DFT results

K2CaMgF6 [Fm-3m, No. 225] by PET-MAD-S 1.6 (machine-learned potential) (remark: without LO-TO splitting) => top zone-centre optical mode 511 cm⁻¹
Zr3In3Al2 [P-62m] by HSE06 (remark: without LO-TO splitting) => top zone-centre optical mode 299 cm⁻¹